DFT results

Bi3VO7 (P-1), point defect H(i) | derived from HSE06, and from the study of a defect (r2SCAN, against HSE06's band edges) | formation energy of H⁺ at hydrogen's donor level: 1.21 eV
RbGa3O5 (Pmma), point defect H(i) | derived from HSE06, and from a hydrogen-like model (on r2SCAN's band mass), and from the study of a defect (r2SCAN, against HSE06's band edges) | formation energy of H⁺ at hydrogen's donor level: 1.73 eV
SrAuO2 (C2/m), point defect H(i) | derived from HSE06, and from the study of a defect (r2SCAN, against HSE06's band edges) | formation energy of H⁺ at hydrogen's donor level: 0.79 eV
erbium borate (R-3c), point defect H(i) | derived from HSE06, and from the study of a defect (r2SCAN, against HSE06's band edges) (remark: 4f levels left out) | formation energy of H⁺ at hydrogen's donor level: 2.13 eV
CsAlTiO4 (Pna21), point defect H(i) | derived from HSE06, and from the study of a defect (r2SCAN, against HSE06's band edges) | formation energy of H⁺ at hydrogen's donor level: 2.08 eV
La3TaO7 (Pnma), point defect H(i) | derived from HSE06, and from the study of a defect (r2SCAN, against HSE06's band edges) | formation energy of H⁺ at hydrogen's donor level: 1.68 eV
weberite-type Y3TaO7 (C2221), point defect H(i) | derived from HSE06, and from the study of a defect (r2SCAN, against HSE06's band edges) | formation energy of H⁺ at hydrogen's donor level: 1.44 eV
indium pyrosilicate (Fd-3m), point defect H(i) | derived from HSE06, and from a hydrogen-like model (on r2SCAN's band mass), and from the study of a defect (r2SCAN, against HSE06's band edges) | formation energy of H⁺ at hydrogen's donor level: 2.55 eV
TiSi5O12 (C2), interstitial H | derived from HSE06, and from the study of a defect (r2SCAN, against HSE06's band edges) | formation energy of H⁺ at hydrogen's donor level: 2.19 eV
Ga2Ge2O7 (P21/c), point defect H(i) | derived from HSE06, and from the study of a defect (r2SCAN, against HSE06's band edges, with one trapped carrier's self-interaction removed), and from the study of a defect (r2SCAN, against HSE06's band edges) | formation energy of H⁺ at hydrogen's donor level: 1.37 eV
monoclinic monocalcium gallate, point defect H(i) | derived from HSE06, and from the study of a defect (r2SCAN, against HSE06's band edges) | formation energy of H⁺ at hydrogen's donor level: 1.75 eV
calcite-type indium(III) borate, point defect H(i) | derived from HSE06, and from the study of a defect (r2SCAN, against HSE06's band edges) | formation energy of H⁺ at hydrogen's donor level: 2.41 eV